amorphous SiBCN with 8% H (modelled as Si28B24N54C8H10), reaction B-C + H2O → B-OH + H-C of one molecule with one B-C bond, at one 1.61 Å bond picked as typical, with the attacked B bonded to 2 N and 1 C, and the leaving C to 1 B and 3 Si at angles of 102°, 110° and 132° to the bond; transition-state theory on r²SCAN+rVV10 (remark: not checked against measurements; the glass is a bond-switching model; other bonds change too; a higher saddle may lie on the way; no tunnelling or back reaction); log10 of the prefactor in s⁻¹ (including the zero-point term, 25 °C) 12.8; log10 of the prefactor in s⁻¹ (including the zero-point term, 400 °C) 11.9; log10 of the prefactor in s⁻¹ (including the zero-point term, 900 °C) 11.5
hydrogenated amorphous silicon, with 10% H (modelled as H12Si108), reaction Si-Si + NH3 → Si-NH2 + H-Si of one molecule with one Si-Si bond, at one 2.33 Å bond picked as typical, with the attacked Si bonded to 4 Si, and the leaving Si to 4 Si at angles of 98°, 99° and 102° to the bond; transition-state theory on r²SCAN+rVV10 (remark: not checked against measurements; a learned potential made the glass; other bonds change too; no tunnelling or back reaction); log10 of the prefactor in s⁻¹ (including the zero-point term, 25 °C) 14.3; log10 of the rate constant in s⁻¹ (once the molecule is beside the bond, 400 °C) -23.9; log10 of the prefactor in s⁻¹ (including the zero-point term, 400 °C) 12.7; log10 of the rate constant in s⁻¹ (once the molecule is beside the bond, 900 °C) -8.8; log10 of the prefactor in s⁻¹ (including the zero-point term, 900 °C) 12.2
a-SiOCN (11 at.% H, Si40O40N18C10H14 supercell), reaction Si-O + H2 → Si-H + H-O of one molecule with one Si-O bond, at one 1.66 Å bond picked for a low product, with the attacked Si bonded to 2 O, 1 N and 1 C, and the leaving O to 2 Si at an angle of 172° to the bond; transition-state theory on r²SCAN+rVV10 (remark: not checked against measurements; the glass is a bond-switching model; no tunnelling or back reaction); log10 of the prefactor in s⁻¹ (including the zero-point term, 25 °C) 12.1; log10 of the rate constant in s⁻¹ (once the molecule is beside the bond, 400 °C) -4.0; log10 of the rate per bond in s⁻¹ (in equilibrium with the gas at 1 bar, 400 °C) -10.0; log10 of the prefactor in s⁻¹ (including the zero-point term, 400 °C) 11.9; log10 of the rate constant in s⁻¹ (once the molecule is beside the bond, 900 °C) 2.6; log10 of the rate per bond in s⁻¹ (in equilibrium with the gas at 1 bar, 900 °C) -2.9
a-GeO2, reaction Ge-O + H2O → Ge-OH + H-O of one molecule with one Ge-O bond, one bond selected for low ETS, r = 1.75 Å, CN(attacked Ge) = 4 O, CN(leaving O) = 2 Ge, θ(Ge–O–Ge) = 126°; transition-state theory on r²SCAN+rVV10 (remark: not checked against measurements; a learned potential made the glass; no tunnelling or back reaction); log10 of the prefactor in s⁻¹ (including the zero-point term, 25 °C) 14.5; log10 of the rate constant in s⁻¹ (once the molecule is beside the bond, 400 °C) 8.7; log10 of the rate per bond in s⁻¹ (in equilibrium with the gas at 1 bar, 400 °C) 5.7; log10 of the prefactor in s⁻¹ (including the zero-point term, 400 °C) 13.5; log10 of the rate constant in s⁻¹ (once the molecule is beside the bond, 900 °C) 10.4; log10 of the rate per bond in s⁻¹ (in equilibrium with the gas at 1 bar, 900 °C) 5.4
amorphous SiO2, reaction Si-O + HF → Si-F + H-O of one molecule with one Si-O bond, at one 1.62 Å bond picked as typical, with the attacked Si bonded to 4 O, and the leaving O to 2 Si at an angle of 128° to the bond; transition-state theory on r²SCAN+rVV10 (remark: not checked against measurements; a learned potential made the glass; no tunnelling or back reaction); log10 of the prefactor in s⁻¹ (including the zero-point term, 900 °C) 12.2
Si44N62H26 model of a-SiN:H with 20% hydrogen content, reaction Si-H + H2S → Si-SH + H2 of one molecule with one Si-H bond, one typical site, r(Si–H) = 1.48 Å, CN of attacked Si = 1 H + 3 N, CN of leaving H = 1 Si; transition-state theory on r²SCAN+rVV10 (remark: not checked against measurements; the glass is a bond-switching model; no tunnelling or back reaction); log10 of the prefactor in s⁻¹ (including the zero-point term, 25 °C) 14.3; log10 of the rate constant in s⁻¹ (once the molecule is beside the bond, 400 °C) 3.7; log10 of the rate per bond in s⁻¹ (in equilibrium with the gas at 1 bar, 400 °C) -10.0; log10 of the prefactor in s⁻¹ (including the zero-point term, 400 °C) 13.5; log10 of the rate constant in s⁻¹ (once the molecule is beside the bond, 900 °C) 7.7; log10 of the rate per bond in s⁻¹ (in equilibrium with the gas at 1 bar, 900 °C) -3.6
a-GeS2, reaction S-S + HF → S-F + H-S of one molecule with one S-S bond, at one 2.05 Å bond picked for a low transition state and as typical, with the attacked S bonded to 1 S and 1 Ge, and the leaving S to 1 S and 1 Ge at an angle of 100° to the bond; transition-state theory on r²SCAN+rVV10 (remark: not checked against measurements; a learned potential made the glass; other bonds change too; the highest of 2 saddles; a higher saddle may lie on the way; no tunnelling or back reaction); log10 of the prefactor in s⁻¹ (including the zero-point term, 900 °C) 12.3
hydrogenated silicon-rich silicon nitride (SRN, a-SiN:H, H atomic fraction 13%) represented by Si52N56H16, reaction Si-H + HF → Si-F + H2 of one molecule with one Si-H bond, one site selected for low TS energy, d(Si–H) = 1.47 Å, attacked Si with 1 H and 3 N neighbors, leaving H with 1 Si; transition-state theory on r²SCAN+rVV10 (remark: not checked against measurements; the glass is a bond-switching model; the highest of 2 saddles; the H passes by way of another atom; no tunnelling or back reaction); log10 of the prefactor in s⁻¹ (including the zero-point term, 900 °C) 12.8
amorphous SiO2 containing one OH for every six silicon atoms (simulated as Si36O75H6), reaction Si-O + NH3 → Si-NH2 + H-O of one molecule with one Si-O bond, scission of a representative 1.61 Å bond, with 4 O around the attacked silicon and 2 Si subtending 134° at the leaving oxygen; transition-state theory on r²SCAN+rVV10 (remark: not checked against measurements; the glass is a bond-switching model; rough, as the saddle's unstable mode wasn't resolved; no tunnelling or back reaction); log10 of the prefactor in s⁻¹ (including the zero-point term, 25 °C) 11.0; log10 of the rate constant in s⁻¹ (once the molecule is beside the bond, 400 °C) -5.7; log10 of the rate per bond in s⁻¹ (in equilibrium with the gas at 1 bar, 400 °C) -9.8; log10 of the prefactor in s⁻¹ (including the zero-point term, 400 °C) 10.9; log10 of the rate constant in s⁻¹ (once the molecule is beside the bond, 900 °C) 1.3; log10 of the rate per bond in s⁻¹ (in equilibrium with the gas at 1 bar, 900 °C) -3.6
H-free a-SiO_xC_y with 9 at.% C (cell composition Si42C10O64), reaction Si-C + H2 → Si-H + H-C of one molecule with one Si-C bond, at one 1.98 Å bond picked for a low transition state and for a low product, with the attacked Si bonded to 3 O and 1 C, and the leaving C to 4 Si at angles of 108°, 108° and 120° to the bond; transition-state theory on r²SCAN+rVV10 (remark: not checked against measurements; the glass is a bond-switching model; other bonds change too; no tunnelling or back reaction); log10 of the prefactor in s⁻¹ (including the zero-point term, 900 °C) 9.7
amorphous organosilicate dielectric (SiCOH) averaging 0.33 methyl groups per silicon atom (simulated as Si30C10O55H30), reaction Si-CH3 + H2 → Si-H + CH4 of one molecule with one Si-CH3 bond, attack on Si bonded to 3 O and 1 C, cleaving one typical 1.84 Å bond to C that carries 3 H and 1 Si, at 111°, 111° and 111° to that bond; transition-state theory on r²SCAN+rVV10 (remark: not checked against measurements; the glass is a bond-switching model; other bonds change too; no tunnelling or back reaction); log10 of the prefactor in s⁻¹ (including the zero-point term, 25 °C) 10.1; log10 of the rate constant in s⁻¹ (once the molecule is beside the bond, 400 °C) -12.0; log10 of the rate per bond in s⁻¹ (in equilibrium with the gas at 1 bar, 400 °C) -15.9; log10 of the prefactor in s⁻¹ (including the zero-point term, 400 °C) 10.2; log10 of the rate constant in s⁻¹ (once the molecule is beside the bond, 900 °C) -2.7; log10 of the rate per bond in s⁻¹ (in equilibrium with the gas at 1 bar, 900 °C) -6.4
a-Y2Si2O7, reaction Y-O + H2O → Y-OH + H-O of one molecule with one Y-O bond, one typical reaction site, bond length 2.31 Å, first shell of the attacked Y: 7 O, of the leaving O: 1 Si and 2 Y at 87° and 127° to the bond; transition-state theory on r²SCAN+rVV10 (remark: not checked against measurements; a learned potential made the glass; other bonds change too; the highest of 2 saddles; the H passes by way of another atom; includes the molecule's move from another atom, where it may react more easily; rough, as the saddle's unstable mode wasn't resolved; the attacked bond doesn't fully break; no tunnelling or back reaction); log10 of the prefactor in s⁻¹ (including the zero-point term, 25 °C) 13.0; log10 of the prefactor in s⁻¹ (including the zero-point term, 400 °C) 13.0; log10 of the prefactor in s⁻¹ (including the zero-point term, 900 °C) 13.1
phosphosilicate glass (PSG) with P:Si = 1:8 (Si32P4O74 model), reaction Si-O + HF → Si-F + H-O of one molecule with one Si-O bond, scission of one 1.63 Å bond chosen for its low-energy product, with 4 O around the attacked silicon and 2 Si subtending 156° at the leaving oxygen; transition-state theory on r²SCAN+rVV10 (remark: not checked against measurements; the glass is a bond-switching model; no tunnelling or back reaction); log10 of the prefactor in s⁻¹ (including the zero-point term, 25 °C) 13.8; log10 of the rate constant in s⁻¹ (once the molecule is beside the bond, 400 °C) 5.0; log10 of the rate per bond in s⁻¹ (in equilibrium with the gas at 1 bar, 400 °C) -2.4; log10 of the prefactor in s⁻¹ (including the zero-point term, 400 °C) 13.1; log10 of the rate constant in s⁻¹ (once the molecule is beside the bond, 900 °C) 8.2; log10 of the rate per bond in s⁻¹ (in equilibrium with the gas at 1 bar, 900 °C) 0.9
hydrogenated amorphous silicon carbide (SiC:H) with 42% H (modelled as Si40C44H60), reaction Si-H + NH3 → Si-NH2 + H2 of one molecule with one Si-H bond, at one 1.49 Å bond picked as typical, with the attacked Si bonded to 2 H and 2 C, and the leaving H to 1 Si; transition-state theory on r²SCAN+rVV10 (remark: not checked against measurements; the glass is a bond-switching model; no tunnelling or back reaction); log10 of the prefactor in s⁻¹ (including the zero-point term, 25 °C) 13.9; log10 of the rate constant in s⁻¹ (once the molecule is beside the bond, 400 °C) -2.8; log10 of the rate per bond in s⁻¹ (in equilibrium with the gas at 1 bar, 400 °C) -9.3; log10 of the prefactor in s⁻¹ (including the zero-point term, 400 °C) 12.5; log10 of the rate constant in s⁻¹ (once the molecule is beside the bond, 900 °C) 3.3; log10 of the rate per bond in s⁻¹ (in equilibrium with the gas at 1 bar, 900 °C) -3.0
fluorosilicate glass (SiOF) with 7 atomic percent fluorine (model composition Si36F8O68), reaction Si-O + NH3 → Si-NH2 + H-O of one molecule with one Si-O bond, scission of a representative 1.62 Å bond, with 4 O around the attacked silicon and 2 Si subtending 142° at the leaving oxygen; transition-state theory on r²SCAN+rVV10 (remark: not checked against measurements; the glass is a bond-switching model; other bonds change too; includes the molecule's move from another atom, where it may react more easily; no tunnelling or back reaction); log10 of the prefactor in s⁻¹ (including the zero-point term, 25 °C) 14.5; log10 of the rate constant in s⁻¹ (once the molecule is beside the bond, 400 °C) 0.1; log10 of the prefactor in s⁻¹ (including the zero-point term, 400 °C) 13.6; log10 of the rate constant in s⁻¹ (once the molecule is beside the bond, 900 °C) 5.6; log10 of the prefactor in s⁻¹ (including the zero-point term, 900 °C) 13.3
amorphous Si4O5N2, reaction Si-O + H2O → Si-OH + H-O of one molecule with one Si-O bond, at one 1.65 Å bond picked for a low transition state, with the attacked Si bonded to 2 O and 2 N, and the leaving O to 2 Si at an angle of 91° to the bond; transition-state theory on r²SCAN+rVV10 (remark: not checked against measurements; a learned potential made the glass; the highest of 2 saddles; no tunnelling or back reaction); log10 of the prefactor in s⁻¹ (including the zero-point term, 900 °C) 13.4